Simulation summary

HSE06 run on Fe3Pt4Al in Pmmm finished: calculated bandgap energy = 0.00 eV